Calculated properties

- PbAs2O6 (P6_3/mcm): DFT (r2SCAN) net magnetic moment μ 0.0 μ_B/atom